| Crystal | Space group | System | Functional | Remark | Result |
|---|---|---|---|---|---|
| ScHfP₂ | I4₁/amd | point defect Mo_Hf, 1 in every 8 substituted | MS-PBEl | - | density of states within about 0.4 eV of the Fermi level 0.309 states/eV per atom |
| In₆Al₃GaP₄As₆ | Pm | - | DFT (PBEsol) | - | volume 24.9 Å³/atom |
| Zr₃RuO | - | (110)-oriented slab, thickness ≈ 9 Å, indices referred to the ordered cell, Sn substituted for the outermost Zr | DFT (PBEsol) | - | work function 4.32 eV |
| VAlO3 | P21/m | (100) surface, 9.8 Å film | r2SCAN+D3(BJ)-ATM | not the ground state; doubtful: it includes the strain energy of another functional's geometry | surface energy 1.72 J/m2 |
| Au2CuSn3 | Cmcm | - | PET-MAD-S 1.6 (machine-learned potential) | - | shear modulus (Hill average) 23.14 GPa; Young's modulus (Hill average) 63.44 GPa; Poisson's ratio (Hill average) 0.371 |
| PbCd₃Se₃Te | Pmm2 | point defect Pb_Cd⁰ (next to 2 Se and 2 Te), simulation box of 32 atoms | hybrid DFT (HSE06) | - | calculated widest gap near the Fermi level 1.728 eV; calculated gap between filled and empty levels 1.728 eV |
| Rh2Si | Pnma | (100) surface, 10.7 Å film | DFT (LDA) | - | density of states within about 0.2 eV of the Fermi level 0.801 states/eV per atom |
| TiNbMoCo | F-43m | point defect V_Co⁰, simulation box of 32 atoms | DFT (PBEsol) | - | density of states within about 0.4 eV of the Fermi level 0.700 states/eV per atom; net spin moment of the cell 0.000 μB; largest spin moment on one atom 0.000 μB |
| Ag₂RuBr₆ | R-3 | - | rVV10 | - | lattice constant a 6.968 Å; lattice constant c 17.11 Å; density 5.512 g/cm³; mean distance to the nearest neighbour 2.606 Å; mean spacing of the layers 5.704 Å |
| Ti₂VCN₂ | I4/mmm | - | hybrid DFT (HSE06) | - | calculated band gap 0.00 eV |
| Ca₅CoO₆ | C2/m | point defect Caᵢ⁰, 36-atom supercell, elemental reference states | r2SCAN+rVV10 | doubtful: it includes the strain energy of another functional's geometry | defect formation energy 0.94 eV |
| In₅AlP₄Sb₂ | Pmm2 | point defect Al_Sb⁰, simulation box of 24 atoms | DFT (r2SCAN) | - | mean outward shift of the defect site's first shell of neighbours -0.095 Å; largest shift of a host atom 0.182 Å |
| Ti₂NbMo₅ | I4/mmm | point defect V_Mo⁰ (next to 2 Mo, 2 Nb and 4 Ti), 32-atom supercell, elemental reference states | SOGGA11 | doubtful: it includes the strain energy of another functional's geometry | defect formation energy 2.00 eV |
| Sc₄In₃N₇ | Imm2 | - | r2SCANh | - | calculated widest gap near the Fermi level 2.160 eV; calculated gap between filled and empty levels 2.160 eV |
| Zr2Si | I4/mcm | W substituting for Zr, 1 in 16 | DFT (r2SCAN) | - | lattice constant a 6.563 Å; lattice constant c 5.287 Å; mean distance from the doped site to its 15 nearest neighbours 3.154 Å; change in volume per atom -2.206 % |
| SrCa₂YPt | P4/mmm | point defect V_Y⁰, simulation box of 30 atoms | DFT (r2SCAN) | - | density of states within about 0.4 eV of the Fermi level 0.820 states/eV per atom |
| Pt₃TeSe₃S₂ | Cm | - | PET-OMat-S (machine-learned potential) | doubtful: it includes the strain energy of another functional's geometry | energy of mixing from Pt3TeS5 and Pt3TeSe5 in the Cm structure 7.824 meV/atom |
| Cu₂HfS₂Se | C2/m | (100) surface plane, slab thickness = 9.2 Å | DFT (PBEsol) | - | calculated smallest direct gap 0.842 eV |
| Zn₄STe₂Se | Pm | - | DFT (PBEsol) | - | hole mass (harmonic mean over directions) 0.223 m_e; median energy of the optical transitions 4.793 eV; energy of mixing from Zn4STe3 and Zn4SSe3 in the R3m structure 8.956 meV/atom |
| Ta₂VFe₃ | P6₃/mmc | (10-10) surface plane, slab thickness = 12.6 Å | PET-OMat-S (machine-learned potential) | - | surface energy 2.86 J/m2 |
| As4S3Te3 | - | Bi substituting for Te (6-fold site) in a sheet, 1 in 6 | r2SCAN+D3(BJ) | doubtful | net spin moment of the cell 0.333 μB; largest spin moment on one atom 0.123 μB |
| Cs₂TeI₄ | I4/mmm | point defect V_Cs⁰, 28-atom supercell, elemental reference states | DFT (LDA) | doubtful: it includes the strain energy of another functional's geometry | defect formation energy 3.90 eV |
| La2Pd3Zn6 | P-62m | (10-10) surface, 19.8 Å film | hybrid DFT (HSE06) | - | density of states within about 0.2 eV of the Fermi level 0.413 states/eV per atom |
| Cs₂MnCl₆ | Fm-3m | (110) surface plane, slab thickness = 14.3 Å | hybrid DFT (HSE06) | - | calculated band gap 2.19 eV |